compound; symmetry; system; measured; theory; result
rhombohedral ordered Hf₀.₅Ti₀.₅N; R-3m; Se replacing N (Se_N), on 1 of 14 sublattice sites; -; r2SCAN; "lattice constant a 3.175 Å; lattice constant c 15.39 Å; mean distance from the doped site to its 6 nearest neighbours 2.488 Å; change in volume per atom 5.521 %"
monoclinic Pb₇S₃Se₃Te; Cm; Na replacing Pb (Na_Pb) (site 2 of 7), on 1 of 21 sublattice sites; -; r2SCAN; "lattice constant a 7.494 Å; lattice constant b 4.310 Å; lattice constant c 24.94 Å; mean distance from the doped site to its 6 nearest neighbours 3.044 Å; change in volume per atom -1.085 %"
tetragonal CoPt₃; I4/mmm; -; -; PBEsol; "lattice constant a 3.823 Å; lattice constant c 7.700 Å"
monoclinic ordered Ge₀.₅₆₂₅Si₀.₄₃₇₅; Cm; -; -; r2SCAN; "lattice constant a 13.04 Å; lattice constant b 3.935 Å; lattice constant c 13.62 Å"
trigonal Cr₃Ta₂NbC₆; P3m1; P replacing C (P_C) (site 5 of 6), on 1 of 24 sublattice sites; -; PBEsol; "lattice constant a 3.083 Å; lattice constant c 14.39 Å; mean distance from the doped site to its 6 nearest neighbours 2.343 Å; change in volume per atom 1.636 %"
defect chalcopyrite ZnGa2Se4; I-4; Cd substituting for Zn, 1 in 5; -; HSE06; "lattice constant a 5.636 Å; lattice constant c 10.96 Å; mean distance from the doped site to its 4 nearest neighbours 2.641 Å; change in volume per atom 1.478 %"
tetragonal GdSF; P4/nmm; -; a = 3.83, c = 6.85 Å (PbFCl type, X-ray powder diffraction); PBEsol; "lattice constant a 3.791 Å; lattice constant c 6.809 Å"
CaRhGa3; I4mm; -; -; r2SCAN; "lattice constant a 4.227 Å; lattice constant c 10.66 Å; density 6.141 g/cm³; mean distance to the nearest neighbour 2.589 Å; shortest distance between two atoms 2.419 Å"
D022 TaPd₃; I4/mmm; -; a = 3.88, c = 7.978 Å (D022); r2SCAN; "lattice constant a 3.893 Å; lattice constant c 8.012 Å"
orthorhombic Zr₂MoSi₆; C222; -; -; r2SCAN; "lattice constant a 4.850 Å; lattice constant b 8.536 Å; lattice constant c 6.696 Å"
monoclinic LiTlSSe; C2; P replacing S (P_S), on 1 of 10 sublattice sites; -; r2SCAN; "lattice constant a 8.351 Å; lattice constant b 11.75 Å; lattice constant c 5.810 Å; mean distance from the doped site to its 4 nearest neighbours 2.605 Å; change in volume per atom 0.503 %"
orthorhombic MgHfTiAg; Cmm2; -; -; PBEsol; "lattice constant a 4.315 Å; lattice constant b 4.331 Å; lattice constant c 8.069 Å; density 7.895 g/cm³; mean distance to the nearest neighbour 2.866 Å; mean distance from Mg to its 12 nearest neighbours 2.998 Å"